crystal	system	functional	remark	result
amorphous GaZnO_x (Ga/Zn = 2/1)	O atom (bonded to 2 Ga; to 3 Ga without the defect; 2.19 Å from the defect) at interstitial H (charge -1; as a hydroxyl; nearest metals Ga at 2.4 Å, Ga at 2.6 Å, Ga at 2.9 Å, Zn at 3.0 Å and Ga at 3.1 Å)	HSE06 on r2SCAN geometries	such values missed their lab check; a learned potential made the glass; metals trap two of the electrons	nuclear quadrupole coupling constant C_Q of ¹⁷O -5.33 MHz
amorphous In-Ga oxide (In:Ga = 1:5)	O atom (bonded to 1 In and 2 Ga; 3.50 Å from the defect) at interstitial H (charge -1; as a hydroxyl; nearest metals Ga at 2.2 Å, Ga at 2.4 Å, In at 2.7 Å, In at 3.0 Å and Ga at 3.2 Å)	HSE06 on r2SCAN geometries	such values missed their lab check; a learned potential made the glass; metals trap two of the electrons, and in HSE06 such forms are almost never as stable as charge +1; includes a lasting rearrangement of the glass	nuclear quadrupole coupling constant C_Q of ¹⁷O 4.30 MHz
amorphous InZnO_x (In/Zn = 2/1)	O atom (bonded to 3 In and 1 Zn at 1.95 to 2.33 Å), defect-free, melt-quenched sample 6	r2SCAN meta-GGA	such values missed their lab check; a learned potential made the glass	nuclear quadrupole coupling constant C_Q of ¹⁷O 1.37 MHz; ηQ 0.10
amorphous GaZnO_x (Ga/Zn = 1/5)	O atom (bonded to 1 Ga and 3 Zn at 1.84 to 2.09 Å), defect-free, melt-quenched sample 6	HSE06 on r2SCAN geometries	such values missed their lab check; a learned potential made the glass; the sign means little, as η is near 1	nuclear quadrupole coupling constant C_Q of ¹⁷O 3.20 MHz
amorphous In-Ga oxide (In:Ga = 1:2)	O atom (bonded to 3 In and 1 Ga; 3.26 Å from the defect) at an O vacancy holding two H (charge +2; as one H on metal and a hydroxyl; the missing O was bonded to 2 In and 1 Ga; nearest metals Ga at 1.9 Å, In at 2.3 Å, In at 2.4 Å, In at 3.4 Å and Ga at 3.5 Å)	HSE06 on r2SCAN geometries	such values missed their lab check; a learned potential made the glass; includes a lasting rearrangement of the glass	nuclear quadrupole coupling constant C_Q of ¹⁷O 2.88 MHz
amorphous In-Ga-Zn oxide (In:Ga:Zn = 4:1:1)	O atom (bonded to 4 In; 3.70 Å from the defect) at an O vacancy (charge 0; the missing O was bonded to 4 In; nearest metals In at 1.9 Å, In at 2.2 Å, In at 2.3 Å, In at 2.7 Å and In at 3.9 Å)	LAK on r2SCAN geometries	such values missed their lab check; a learned potential made the glass; the sign means little, as η is near 1	nuclear quadrupole coupling constant C_Q of ¹⁷O -1.51 MHz
In₂O₃ (amorphous)	O atom (bonded to 3 In; 3.28 Å from the defect) at interstitial H (charge +1; as a hydroxyl; nearest metals In at 2.6 Å, In at 2.7 Å, In at 2.7 Å, In at 2.9 Å and In at 2.9 Å)	LAK on r2SCAN geometries	such values missed their lab check; a learned potential made the glass	nuclear quadrupole coupling constant C_Q of ¹⁷O 2.09 MHz
amorphous InGaZnO₄ quenched at 3 K/ps	O atom (bonded to 1 In, 1 Ga and 1 Zn; 3.64 Å from the defect) at an O vacancy (charge +2; the missing O was bonded to 2 In and 2 Zn; nearest metals Zn at 2.1 Å, In at 2.2 Å, In at 2.3 Å, Zn at 2.5 Å and Ga at 2.7 Å)	HSE06 on r2SCAN geometries	such values missed their lab check; a learned potential made the glass; includes a lasting rearrangement of the glass	nuclear quadrupole coupling constant C_Q of ¹⁷O 3.83 MHz
amorphous InGaO_x (In/Ga = 2/1)	O atom (bonded to 2 In and 1 Ga at 1.98 to 2.16 Å), defect-free, melt-quenched sample 4	HSE06 on r2SCAN geometries	such values missed their lab check; a learned potential made the glass	nuclear quadrupole coupling constant C_Q of ¹⁷O 4.69 MHz
amorphous 1:4:1 indium-gallium-zinc oxide	O atom (bonded to 3 Ga at 1.84 to 2.04 Å), defect-free, melt-quenched sample 3	r2SCAN meta-GGA	such values missed their lab check; a learned potential made the glass	nuclear quadrupole coupling constant C_Q of ¹⁷O 4.49 MHz; ηQ 0.33
amorphous GaZnO_x (Ga/Zn = 1/1)	O atom (bonded to 4 Zn; 2.69 Å from the defect) at interstitial H (charge -1; as H on metal; nearest metals Zn at 1.7 Å, Ga at 1.8 Å, Zn at 2.6 Å, Ga at 2.7 Å and Zn at 2.7 Å)	HSE06 on r2SCAN geometries	such values missed their lab check; a learned potential made the glass; usually not the lowest form at this charge	nuclear quadrupole coupling constant C_Q of ¹⁷O -3.29 MHz
amorphous 1:1:4 indium-gallium-zinc oxide	O atom (bonded to 1 In and 3 Zn at 1.92 to 2.27 Å), defect-free, melt-quenched sample 5	HSE06 on r2SCAN geometries	such values missed their lab check; a learned potential made the glass	nuclear quadrupole coupling constant C_Q of ¹⁷O -2.56 MHz